- C8H8O2 (space group P-1): r2SCAN+rVV10 stiffness coefficient c11 14.8 GPa, stiffness coefficient c12 8.4 GPa, stiffness coefficient c13 8.9 GPa, stiffness coefficient c22 18.1 GPa, stiffness coefficient c23 19.5 GPa, stiffness coefficient c33 40.1 GPa
- SrCuGaF6 (space group C2): DFT (r2SCAN) stiffness coefficient c44 30.3 GPa, stiffness coefficient c55 28.7 GPa, stiffness coefficient c66 10.1 GPa, stiffness coefficient c15 -4.6 GPa, stiffness coefficient c25 11.9 GPa, stiffness coefficient c35 -4.3 GPa
- tetragonal Pt2AuZn3 intermetallic (space group P4/mmm, No. 123): DFT (r2SCAN) stiffness coefficient c11 248 GPa, stiffness coefficient c12 126 GPa, stiffness coefficient c13 147 GPa, stiffness coefficient c33 191 GPa, stiffness coefficient c44 55.7 GPa, stiffness coefficient c66 51.6 GPa
- MgMnF4 (space group P21/c): r2SCAN+U stiffness coefficient c44 53.6 GPa, stiffness coefficient c55 41.0 GPa, stiffness coefficient c66 71.8 GPa, stiffness coefficient c15 17.4 GPa, stiffness coefficient c25 -6.5 GPa, stiffness coefficient c35 18.2 GPa
- La2ScTiS6 (space group P21/c): DFT (r2SCAN) stiffness coefficient c44 49.4 GPa, stiffness coefficient c55 31.8 GPa, stiffness coefficient c66 40.1 GPa, stiffness coefficient c15 3.4 GPa, stiffness coefficient c25 1.9 GPa, stiffness coefficient c35 -3.3 GPa
- hexagonal cadmium monoxide (CdO) (space group P63/mmc, No. 194): DFT (r2SCAN) stiffness coefficient c11 145 GPa, stiffness coefficient c12 122 GPa, stiffness coefficient c13 91.1 GPa, stiffness coefficient c33 183 GPa, stiffness coefficient c44 39.8 GPa
- trigonal zinc antimonate (ZnSb2O6) (space group P-31m, No. 162): DFT (r2SCAN) stiffness coefficient c11 307 GPa, stiffness coefficient c12 152 GPa, stiffness coefficient c13 74.8 GPa, stiffness coefficient c33 168 GPa, stiffness coefficient c44 42.4 GPa, stiffness coefficient c15 -18.5 GPa
- cubic Sr3Pd20P6 (strontium palladium phosphide) (space group Fm-3m, No. 225): DFT (r2SCAN) stiffness coefficient c11 210 GPa, stiffness coefficient c12 109 GPa, stiffness coefficient c44 30.3 GPa
- rhombohedral BaMg2(PO4)2 (space group R-3, No. 148): DFT (r2SCAN) stiffness coefficient c15 -4.4 GPa
- rhombohedral SrMg(SO4)2 (space group R-3, No. 148): DFT (r2SCAN) stiffness coefficient c15 1.1 GPa
- cubic LiNbIrIn intermetallic (space group F-43m, No. 216): DFT (r2SCAN) stiffness coefficient c11 234 GPa, stiffness coefficient c12 134 GPa, stiffness coefficient c44 101 GPa
- marcasite-type ruthenium dinitride: DFT (r2SCAN) stiffness coefficient c44 99.6 GPa, stiffness coefficient c55 283 GPa, stiffness coefficient c66 131 GPa
- tetragonal Hf2IrAl8 intermetallic (space group P4/mmm, No. 123): DFT (r2SCAN) stiffness coefficient c11 228 GPa, stiffness coefficient c12 57.5 GPa, stiffness coefficient c13 76.8 GPa, stiffness coefficient c33 226 GPa, stiffness coefficient c44 78.3 GPa, stiffness coefficient c66 61.9 GPa
- hexagonal HfZrSn intermetallic (space group P-62m, No. 189): DFT (r2SCAN) stiffness coefficient c11 202 GPa, stiffness coefficient c12 82.1 GPa, stiffness coefficient c13 89.1 GPa, stiffness coefficient c33 146 GPa, stiffness coefficient c44 70.5 GPa
- monoclinic V2F7 (vanadium fluoride) (space group C2/c, No. 15): r2SCAN+U stiffness coefficient c46 0.9 GPa
- PbC4NH5S2 (space group P-1): DFT (r2SCAN) stiffness coefficient c11 29.4 GPa, stiffness coefficient c12 6.2 GPa, stiffness coefficient c13 5.3 GPa, stiffness coefficient c22 11.9 GPa, stiffness coefficient c23 9.0 GPa, stiffness coefficient c33 90.8 GPa
- melilite-type Ba2ZnGe2O7: DFT (r2SCAN) stiffness coefficient c11 131 GPa, stiffness coefficient c12 66.6 GPa, stiffness coefficient c13 57.8 GPa, stiffness coefficient c33 127 GPa, stiffness coefficient c44 35.2 GPa, stiffness coefficient c66 41.7 GPa
- Au4InSb (space group Cm): DFT (r2SCAN) stiffness coefficient c46 -4.0 GPa
- orthorhombic La4Al5Br2 (lanthanum aluminum bromide) (space group Cmmm, No. 65): DFT (r2SCAN) stiffness coefficient c44 33.1 GPa, stiffness coefficient c55 48.9 GPa, stiffness coefficient c66 26.0 GPa
- Mg2CoSn (space group P63/mmc): DFT (r2SCAN) stiffness coefficient c11 148 GPa, stiffness coefficient c12 69.8 GPa, stiffness coefficient c13 30.0 GPa, stiffness coefficient c33 110 GPa, stiffness coefficient c44 49.4 GPa
- SrIrPdGe2 (space group P4/nmm): DFT (r2SCAN) stiffness coefficient c11 166 GPa, stiffness coefficient c12 76.2 GPa, stiffness coefficient c13 104 GPa, stiffness coefficient c33 156 GPa, stiffness coefficient c44 40.0 GPa, stiffness coefficient c66 11.5 GPa
- monoclinic KFeSe2 (potassium iron selenide) (space group C2/c, No. 15): r2SCAN+rVV10 stiffness coefficient c44 5.4 GPa, stiffness coefficient c55 15.2 GPa, stiffness coefficient c66 11.5 GPa, stiffness coefficient c15 -4.2 GPa, stiffness coefficient c25 -2.6 GPa, stiffness coefficient c35 -4.2 GPa
- monoclinic Y4Co2InGe4 (yttrium cobalt indium germanide) (space group C2/m, No. 12): DFT (r2SCAN) stiffness coefficient c46 5.7 GPa
- orthorhombic Y3AgAu intermetallic (space group Cmcm, No. 63): DFT (r2SCAN) stiffness coefficient c44 36.3 GPa, stiffness coefficient c55 33.4 GPa, stiffness coefficient c66 35.9 GPa